Computed values

According to PBEsol, ScMo5 (Cmmm) (remark: without LO-TO splitting) has a highest zone-center phonon of 288 cm⁻¹.
At the SOGGA11-X level, AgGaPH (P3m1, No. 156) shows a calculated smallest direct gap of 4.023 eV.
At the BLYP level, Ca2AuAg (P4/mmm, No. 123) shows a volume of 25.8 Å³ per atom.
At the PBEsol level, La4Sc4SeS (C2/m, No. 12) shows a formation energy of -0.56 eV per atom.